rVV10 run on Mo2TiTe6 (R-3) (remark: without LO-TO splitting) finished: ω_max(Γ) = 276 cm^-1
GGA-PBEsol run on intermetallic Ni2Al3 (I4/mmm, tetragonal) (remark: without LO-TO splitting) finished: ω_max(Γ) = 384 cm^-1